Simulation summary

- zinc blende InSb (F-43m, No. 216), point defect La_In, best-case growth conditions for incorporation, μ_La = -2.61 eV and μ_In = 0 eV with the elemental standard states as zero: r2SCAN+rVV10 with HSE06 band edges (remark: an unsure finite-size correction; the defect may not keep this charge in a larger cell; not checked against measurements) formation energy with Fermi level at valence band top (charge +1) 2.37 eV
- alpha-Al2O3 (R-3c, No. 167), point defect As_i, μi = μi(pure element) for every species: hybrid DFT (HSE06) (remark: a lower state may be missing; the guest may have taken a host atom's site; an unsure finite-size correction; not checked against measurements) formation energy with Fermi level at valence band top (charge +5) -6.08 eV